Calculated properties

Calculations on the C_O-Sn_Si associate in quartz (silicon(IV) oxide) (space group P3221) (global-minimum configuration found for each charge state) with hybrid DFT (HSE06) (remark: the spin is unsure; the supercell may bias an open shell's anisotropy; its two charges lie on unlike sites or axes; not checked against measurements) yield an ε(0/-1) − E_VBM at ΔV/V = -1.5% (hydrostatic) of 4.498 eV, an ε(0/-1) − E_VBM at ΔV/V = +1.5% (hydrostatic) of 4.482 eV, a CTL (0/-1) referenced to the valence band edge, -2% in-plane biaxial strain on (001) of 4.525 eV, a CTL (0/-1) referenced to the valence band edge, +2% in-plane biaxial strain on (001) of 4.434 eV, a (0/-1) charge transition level above the VBM at -1% strain under uniaxial stress along [100], most favorable defect orientation of 4.507 eV and a (0/-1) charge transition level above the VBM at +1% strain under uniaxial stress along [100], most favorable defect orientation of 4.490 eV. Calculations on the C_N-S_N associate in boron nitride (space group F-43m) (global-minimum configuration found for each charge state) with hybrid DFT (HSE06) (remark: not checked against measurements) yield an ε(+1/0) − E_VBM at ΔV/V = -1.5% (hydrostatic) of 0.554 eV, an ε(+1/0) − E_VBM at ΔV/V = +1.5% (hydrostatic) of 0.558 eV, a defect level (+1/0) above Ev with -2% biaxial strain in the (001) plane, in the energetically preferred orientation of 0.585 eV, a defect level (+1/0) above Ev with +2% biaxial strain in the (001) plane, in the energetically preferred orientation of 0.449 eV, a (+1/0) charge transition level above the VBM at -1% strain under uniaxial stress along [110], most favorable defect orientation of 0.579 eV and a (+1/0) charge transition level above the VBM at +1% strain under uniaxial stress along [110], most favorable defect orientation of 0.522 eV. Calculations on the Hf_Ga-Zn_Ga associate in monoclinic gallia (global-minimum configuration found for each charge state) with hybrid DFT (HSE06) (remark: the supercell may bias an open shell's anisotropy; its two charges lie on unlike sites or axes; not checked against measurements) yield an ε(+1/0) − E_VBM at ΔV/V = -1.5% (hydrostatic) of 0.595 eV, an ε(+1/0) − E_VBM at ΔV/V = +1.5% (hydrostatic) of 0.601 eV, a CTL (+1/0) referenced to the valence band edge, -2% in-plane biaxial strain on (001) of 0.495 eV, a CTL (+1/0) referenced to the valence band edge, +2% in-plane biaxial strain on (001) of 0.625 eV, an ε(+1/0) − E_VBM under [100] uniaxial stress at -1% strain of 0.563 eV and an ε(+1/0) − E_VBM under [100] uniaxial stress at +1% strain of 0.632 eV. With hybrid DFT (HSE06), we obtain for the Mg_Ga-V_Ga associate in cubic gallium monophosphide (global-minimum configuration found for each charge state) (remark: the pair may not be bound; not checked against measurements) an ε(-2/-3) − E_VBM at ΔV/V = -1.5% (hydrostatic) of 1.417 eV, an ε(-2/-3) − E_VBM at ΔV/V = +1.5% (hydrostatic) of 1.279 eV, a defect level (-2/-3) above Ev with -2% biaxial strain in the (001) plane, in the energetically preferred orientation of 1.508 eV, a defect level (-2/-3) above Ev with +2% biaxial strain in the (001) plane, in the energetically preferred orientation of 1.182 eV, a (-2/-3) charge transition level above the VBM at -1% strain under uniaxial stress along [110], most favorable defect orientation of 1.421 eV and a (-2/-3) charge transition level above the VBM at +1% strain under uniaxial stress along [110], most favorable defect orientation of 1.334 eV. With hybrid DFT (HSE06), we obtain for the Sr_Hf-Ta_Hf associate in ordered Hf0.5Zr0.5O2 (space group Pc) (chemically ordered alloy, most stable configuration at every charge state) (remark: the supercell may bias an open shell's anisotropy; its two charges lie on unlike sites or axes; not checked against measurements) an ε(-1/-2) − E_VBM at ΔV/V = -1.5% (hydrostatic) of 5.104 eV, an ε(-1/-2) − E_VBM at ΔV/V = +1.5% (hydrostatic) of 4.996 eV, a CTL (-1/-2) referenced to the valence band edge, -2% in-plane biaxial strain on (001) of 5.110 eV, a CTL (-1/-2) referenced to the valence band edge, +2% in-plane biaxial strain on (001) of 5.005 eV, an ε(-1/-2) − E_VBM under [100] uniaxial stress at -1% strain of 5.026 eV and an ε(-1/-2) − E_VBM under [100] uniaxial stress at +1% strain of 5.064 eV. Calculations on Mn_Al in zinc-blende aluminium arsenide (space group F-43m) (global-minimum configuration found for each charge state) with hybrid DFT (HSE06) (remark: not checked against measurements) yield an ε(0/-1) − E_VBM at ΔV/V = -1.5% (hydrostatic) of 0.366 eV, an ε(0/-1) − E_VBM at ΔV/V = +1.5% (hydrostatic) of 0.344 eV, a defect level (0/-1) above Ev with -2% biaxial strain in the (001) plane, in the energetically preferred orientation of 0.375 eV, a defect level (0/-1) above Ev with +2% biaxial strain in the (001) plane, in the energetically preferred orientation of 0.320 eV, a (0/-1) charge transition level above the VBM at -1% strain under uniaxial stress along [110], most favorable defect orientation of 0.350 eV and a (0/-1) charge transition level above the VBM at +1% strain under uniaxial stress along [110], most favorable defect orientation of 0.343 eV. With hybrid DFT (HSE06), we obtain for In on Ge's site next to S on Ge's site in diamond-cubic Ge (space group Fd-3m) (in its lowest form at each charge) an ε(0/-1) − E_VBM at ΔV/V = -1.5% (hydrostatic) of 0.731 eV and a defect level (0/-1) above Ev with -2% biaxial strain in the (001) plane, in the energetically preferred orientation of 0.539 eV. With hybrid DFT (HSE06), we obtain for the C_Al-Mg_Al associate in α-aluminium oxide (space group R-3c) (global-minimum configuration found for each charge state) (remark: the supercell may bias an open shell's anisotropy; its two charges lie on unlike sites or axes; not checked against measurements) an ε(+1/0) − E_VBM at ΔV/V = -1.5% (hydrostatic) of 0.954 eV, an ε(+1/0) − E_VBM at ΔV/V = +1.5% (hydrostatic) of 1.022 eV, a CTL (+1/0) referenced to the valence band edge, -2% in-plane biaxial strain on (001) of 0.915 eV, a CTL (+1/0) referenced to the valence band edge, +2% in-plane biaxial strain on (001) of 0.872 eV, a (+1/0) charge transition level above the VBM at -1% strain under uniaxial stress along [100], most favorable defect orientation of 0.985 eV and a (+1/0) charge transition level above the VBM at +1% strain under uniaxial stress along [100], most favorable defect orientation of 0.972 eV. Calculations on Ir on Ga's site in CuAu-I ordered InGaAs2 (space group P-4m2) (an ordered alloy, in its lowest form at each charge) with hybrid DFT (HSE06) (remark: not checked against measurements) yield an ε(+2/+1) − E_VBM at ΔV/V = -1.5% (hydrostatic) of 0.098 eV, an ε(+2/+1) − E_VBM at ΔV/V = +1.5% (hydrostatic) of 0.137 eV, a CTL (+2/+1) referenced to the valence band edge, -2% in-plane biaxial strain on (001) of 0.098 eV, a CTL (+2/+1) referenced to the valence band edge, +2% in-plane biaxial strain on (001) of 0.112 eV, a Fermi level above EV at which the stable charge state changes between +2 and +1, for the lowest-energy defect orientation at -1% strain under uniaxial stress along [100], indexed on the tetragonal cell of 0.042 eV and a Fermi level above EV at which the stable charge state changes between +2 and +1, for the lowest-energy defect orientation at +1% strain under uniaxial stress along [100], indexed on the tetragonal cell of 0.059 eV. With hybrid DFT (HSE06), we obtain for the Sc_Hf-Li_i associate in monoclinic hafnium dioxide (space group P21/c) (global-minimum configuration found for each charge state) (remark: the supercell may bias an open shell's anisotropy; not checked against measurements) an ε(+1/0) − E_VBM at ΔV/V = -1.5% (hydrostatic) of 0.342 eV, an ε(+1/0) − E_VBM at ΔV/V = +1.5% (hydrostatic) of 0.343 eV, a CTL (+1/0) referenced to the valence band edge, -2% in-plane biaxial strain on (001) of 0.377 eV, a CTL (+1/0) referenced to the valence band edge, +2% in-plane biaxial strain on (001) of 0.328 eV, an ε(+1/0) − E_VBM under [100] uniaxial stress at -1% strain of 0.358 eV and an ε(+1/0) − E_VBM under [100] uniaxial stress at +1% strain of 0.308 eV. With hybrid DFT (HSE06), we obtain for the Sn_In-V_In associate in zinc-blende indium monophosphide (space group F-43m) (global-minimum configuration found for each charge state) an ε(-1/-2) − E_VBM at ΔV/V = -1.5% (hydrostatic) of 0.677 eV, an ε(-1/-2) − E_VBM at ΔV/V = +1.5% (hydrostatic) of 0.750 eV, a defect level (-1/-2) above Ev with -2% biaxial strain in the (001) plane, in the energetically preferred orientation of 0.622 eV, a defect level (-1/-2) above Ev with +2% biaxial strain in the (001) plane, in the energetically preferred orientation of 0.652 eV, a (-1/-2) charge transition level above the VBM at -1% strain under uniaxial stress along [110], most favorable defect orientation of 0.670 eV and a (-1/-2) charge transition level above the VBM at +1% strain under uniaxial stress along [110], most favorable defect orientation of 0.696 eV. Calculations on the Ge_Y-Hf_Y associate in cubic yttrium(III) oxide (global-minimum configuration found for each charge state) with hybrid DFT (HSE06) (remark: the supercell may bias an open shell's anisotropy; not checked against measurements) yield an ε(-1/-2) − E_VBM at ΔV/V = -1.5% (hydrostatic) of 5.156 eV, an ε(-1/-2) − E_VBM at ΔV/V = +1.5% (hydrostatic) of 5.041 eV, a defect level (-1/-2) above Ev with -2% biaxial strain in the (001) plane, in the energetically preferred orientation of 5.162 eV, a defect level (-1/-2) above Ev with +2% biaxial strain in the (001) plane, in the energetically preferred orientation of 4.959 eV, a (-1/-2) charge transition level above the VBM at -1% strain under uniaxial stress along [110], most favorable defect orientation of 5.107 eV and a (-1/-2) charge transition level above the VBM at +1% strain under uniaxial stress along [110], most favorable defect orientation of 5.087 eV. With hybrid DFT (HSE06), we obtain for the Sc_Mg-V_Mg associate in rock-salt magnesium monoxide (global-minimum configuration found for each charge state) (remark: the supercell may bias an open shell's anisotropy; not checked against measurements) an ε(0/-1) − E_VBM at ΔV/V = -1.5% (hydrostatic) of 0.747 eV, an ε(0/-1) − E_VBM at ΔV/V = +1.5% (hydrostatic) of 0.729 eV, a defect level (0/-1) above Ev with -2% biaxial strain in the (001) plane, in the energetically preferred orientation of 0.718 eV, a defect level (0/-1) above Ev with +2% biaxial strain in the (001) plane, in the energetically preferred orientation of 0.721 eV, a (0/-1) charge transition level above the VBM at -1% strain under uniaxial stress along [110], most favorable defect orientation of 0.711 eV and a (0/-1) charge transition level above the VBM at +1% strain under uniaxial stress along [110], most favorable defect orientation of 0.698 eV. With hybrid DFT (HSE06), we obtain for the Sc_Ga-V_N associate in wurtzite gallium mononitride (global-minimum configuration found for each charge state) (remark: the spin is unsure; not checked against measurements) an ε(0/-1) − E_VBM at ΔV/V = -1.5% (hydrostatic) of 3.138 eV, an ε(0/-1) − E_VBM at ΔV/V = +1.5% (hydrostatic) of 3.095 eV, a CTL (0/-1) referenced to the valence band edge, -2% in-plane biaxial strain on (001) of 3.149 eV, a (0/-1) charge transition level above the VBM at -1% strain under uniaxial stress along [100], most favorable defect orientation of 3.056 eV and a (0/-1) charge transition level above the VBM at +1% strain under uniaxial stress along [100], most favorable defect orientation of 3.111 eV. With hybrid DFT (HSE06), we obtain for the Zn_Si-Ni_i associate in diamond cubic elemental silicon (space group Fd-3m) (global-minimum configuration found for each charge state) (remark: the spin is unsure) an ε(0/-1) − E_VBM at ΔV/V = -1.5% (hydrostatic) of 0.666 eV, an ε(0/-1) − E_VBM at ΔV/V = +1.5% (hydrostatic) of 0.618 eV, a defect level (0/-1) above Ev with -2% biaxial strain in the (001) plane, in the energetically preferred orientation of 0.546 eV, a defect level (0/-1) above Ev with +2% biaxial strain in the (001) plane, in the energetically preferred orientation of 0.419 eV, a (0/-1) charge transition level above the VBM at -1% strain under uniaxial stress along [110], most favorable defect orientation of 0.566 eV and a (0/-1) charge transition level above the VBM at +1% strain under uniaxial stress along [110], most favorable defect orientation of 0.603 eV. Calculations on the Na_Zn-V_S associate in zinc-blende ZnS (space group F-43m) (global-minimum configuration found for each charge state) with hybrid DFT (HSE06) (remark: not checked against measurements) yield an ε(+1/-1) − E_VBM at ΔV/V = -1.5% (hydrostatic) of 1.953 eV, an ε(+1/-1) − E_VBM at ΔV/V = +1.5% (hydrostatic) of 2.190 eV, a defect level (+1/-1) above Ev with -2% biaxial strain in the (001) plane, in the energetically preferred orientation of 1.890 eV, a defect level (+1/-1) above Ev with +2% biaxial strain in the (001) plane, in the energetically preferred orientation of 2.110 eV, a (+1/-1) charge transition level above the VBM at -1% strain under uniaxial stress along [110], most favorable defect orientation of 1.992 eV and a (+1/-1) charge transition level above the VBM at +1% strain under uniaxial stress along [110], most favorable defect orientation of 2.077 eV. With hybrid DFT (HSE06), we obtain for Hf on Al's site next to interstitial H in wurtzite AlN (space group P63mc) (in its lowest form at each charge) (remark: the pair may not be bound; not checked against measurements) an ε(+2/0) − E_VBM at ΔV/V = -1.5% (hydrostatic) of 2.389 eV, an ε(+2/0) − E_VBM at ΔV/V = +1.5% (hydrostatic) of 2.373 eV, a CTL (+2/0) referenced to the valence band edge, -2% in-plane biaxial strain on (001) of 2.527 eV, a CTL (+2/0) referenced to the valence band edge, +2% in-plane biaxial strain on (001) of 2.227 eV, a (+2/0) charge transition level above the VBM at -1% strain under uniaxial stress along [100], most favorable defect orientation of 2.404 eV and a (+2/0) charge transition level above the VBM at +1% strain under uniaxial stress along [100], most favorable defect orientation of 2.349 eV. With hybrid DFT (HSE06), we obtain for the P_Si-Si_Hf associate in hafnium(IV) silicate (space group I41/amd) (global-minimum configuration found for each charge state) (remark: the supercell may bias an open shell's anisotropy; its two charges lie on unlike sites or axes; not checked against measurements) an ε(0/-1) − E_VBM at ΔV/V = -1.5% (hydrostatic) of 5.317 eV, an ε(0/-1) − E_VBM at ΔV/V = +1.5% (hydrostatic) of 4.939 eV, a CTL (0/-1) referenced to the valence band edge, +2% in-plane biaxial strain on (001) of 4.796 eV, a (0/-1) charge transition level above the VBM at -1% strain under uniaxial stress along [100], most favorable defect orientation of 5.270 eV and a (0/-1) charge transition level above the VBM at +1% strain under uniaxial stress along [100], most favorable defect orientation of 5.067 eV. Calculations on the B_C-C_i associate in diamond (carbon) (global-minimum configuration found for each charge state) with hybrid DFT (HSE06) (remark: the spin is unsure) yield an ε(0/-1) − E_VBM at ΔV/V = -1.5% (hydrostatic) of 2.440 eV, an ε(0/-1) − E_VBM at ΔV/V = +1.5% (hydrostatic) of 2.341 eV, a defect level (0/-1) above Ev with -2% biaxial strain in the (001) plane, in the energetically preferred orientation of 2.121 eV, a defect level (0/-1) above Ev with +2% biaxial strain in the (001) plane, in the energetically preferred orientation of 1.943 eV, a (0/-1) charge transition level above the VBM at -1% strain under uniaxial stress along [110], most favorable defect orientation of 2.323 eV and a (0/-1) charge transition level above the VBM at +1% strain under uniaxial stress along [110], most favorable defect orientation of 2.402 eV. With hybrid DFT (HSE06), we obtain for the Mg_Zr-Mg_Zr associate in monoclinic zirconium oxide (space group P21/c) (global-minimum configuration found for each charge state) (remark: the pair may not be bound; its two charges lie on unlike sites or axes; not checked against measurements) an ε(-2/-4) − E_VBM at ΔV/V = -1.5% (hydrostatic) of 2.042 eV, an ε(-2/-4) − E_VBM at ΔV/V = +1.5% (hydrostatic) of 1.948 eV, a CTL (-2/-4) referenced to the valence band edge, -2% in-plane biaxial strain on (001) of 2.151 eV, a CTL (-2/-4) referenced to the valence band edge, +2% in-plane biaxial strain on (001) of 1.888 eV, an ε(-2/-4) − E_VBM under [100] uniaxial stress at -1% strain of 2.032 eV and an ε(-2/-4) − E_VBM under [100] uniaxial stress at +1% strain of 1.951 eV. Calculations on the F_O-La_Zr associate in zircon (ZrSiO4) (global-minimum configuration found for each charge state) with hybrid DFT (HSE06) (remark: the supercell may bias an open shell's anisotropy; not checked against measurements) yield an ε(+1/0) − E_VBM at ΔV/V = -1.5% (hydrostatic) of 0.240 eV, an ε(+1/0) − E_VBM at ΔV/V = +1.5% (hydrostatic) of 0.281 eV, a CTL (+1/0) referenced to the valence band edge, -2% in-plane biaxial strain on (001) of 0.319 eV, a CTL (+1/0) referenced to the valence band edge, +2% in-plane biaxial strain on (001) of 0.202 eV, a (+1/0) charge transition level above the VBM at -1% strain under uniaxial stress along [100], most favorable defect orientation of 0.289 eV and a (+1/0) charge transition level above the VBM at +1% strain under uniaxial stress along [100], most favorable defect orientation of 0.263 eV. Calculations on Pt_Zn in B4 zinc monoxide (global-minimum configuration found for each charge state) with hybrid DFT (HSE06) (remark: the spin is unsure; not checked against measurements) yield an ε(+1/0) − E_VBM at ΔV/V = -1.5% (hydrostatic) of 1.818 eV, an ε(+1/0) − E_VBM at ΔV/V = +1.5% (hydrostatic) of 1.823 eV, a CTL (+1/0) referenced to the valence band edge, -2% in-plane biaxial strain on (001) of 1.857 eV, a CTL (+1/0) referenced to the valence band edge, +2% in-plane biaxial strain on (001) of 1.784 eV, a (+1/0) charge transition level above the VBM at -1% strain under uniaxial stress along [100], most favorable defect orientation of 1.819 eV and a (+1/0) charge transition level above the VBM at +1% strain under uniaxial stress along [100], most favorable defect orientation of 1.817 eV. Calculations on Cu_Cd in zinc-blende cadmium(II) telluride (space group F-43m) (global-minimum configuration found for each charge state) with hybrid DFT (HSE06) (remark: not checked against measurements) yield an ε(0/-1) − E_VBM at ΔV/V = -1.5% (hydrostatic) of 0.212 eV, an ε(0/-1) − E_VBM at ΔV/V = +1.5% (hydrostatic) of 0.223 eV, a defect level (0/-1) above Ev with -2% biaxial strain in the (001) plane, in the energetically preferred orientation of 0.203 eV, a defect level (0/-1) above Ev with +2% biaxial strain in the (001) plane, in the energetically preferred orientation of 0.208 eV, a (0/-1) charge transition level above the VBM at -1% strain under uniaxial stress along [110], most favorable defect orientation of 0.205 eV and a (0/-1) charge transition level above the VBM at +1% strain under uniaxial stress along [110], most favorable defect orientation of 0.215 eV. With hybrid DFT (HSE06), we obtain for the Zn_Sn-V_O associate in rutile tin(IV) oxide (space group P42/mnm) (global-minimum configuration found for each charge state) (remark: the supercell may bias an open shell's anisotropy; not checked against measurements) an ε(+1/0) − E_VBM at ΔV/V = -1.5% (hydrostatic) of 0.666 eV, an ε(+1/0) − E_VBM at ΔV/V = +1.5% (hydrostatic) of 0.706 eV, a CTL (+1/0) referenced to the valence band edge, +2% in-plane biaxial strain on (001) of 0.715 eV, a (+1/0) charge transition level above the VBM at -1% strain under uniaxial stress along [100], most favorable defect orientation of 0.687 eV and a (+1/0) charge transition level above the VBM at +1% strain under uniaxial stress along [100], most favorable defect orientation of 0.697 eV.